Computed values

## bare CoSi2(111), ending in a Si-Co-Si trilayer, Mo atom (bonded to O and 4 Cl, and to Si and Co of the surface) of intact adsorbed MoOCl4, coverage 0.91 per nm²
RPBE ΔSCF on r2SCAN+rVV10 geometries results
remark: not checked against measurements; partly dissociated, with a bond stretched by over 18%; at best metastable, as a reacted form is lower; about the mean of a spin-split line; less sure for a transition metal in a compound
work-function-corrected Mo 3d5/2 binding-energy shift (φ of the adsorbate-free surface added) relative to Mo coordinated by O and 4 Cl in the free MoOCl₄ molecule: -6.11 eV

## pristine monoclinic ZrO₂(001), Mo atom (in ClMoO2; bonded to 2 O and Cl, and to 2 O of the surface) of reacted MoO2Cl2 (split into ClMoO2 (on O and Zr) and Cl (on Zr)), adsorbate coverage of 0.93 per nm²
PBEsol ΔSCF on r2SCAN+rVV10 geometries results
remark: not checked against measurements; the surface is metastable, as it has a lower form; other products may be lower; less sure, as electrons probably drifted into a level that the hole pulls down; less sure for a transition metal in a compound
Mo 3d5/2 binding energy minus that of Mo coordinated by 2 O and 2 Cl in gas-phase MoO₂Cl₂: -1.36 eV